First-principles data

When the (100) surface of RbCuF3 (space group I4/mcm) (11.8 Å film) is calculated with vdW-DF3-opt2, the vacuum work function is 6.18 eV.
When the (010) CsRbAuP surface (space group Ama2, #40) (15.2 Å thick film) is calculated with r2SCAN+D4, the vacuum work function is 1.99 eV.
When the (11$\bar{2}$0) EuCdPb surface (space group P6$_{3}$mc, #186) (7.5 Å thick film) is calculated with HSE, the vacuum work function is 3.76 eV.
We ran HSE on the (100) V$_{5}$Al surface (space group Cmmm, #65) (6.4 Å thick film) and found that its vacuum work function is 5.18 eV.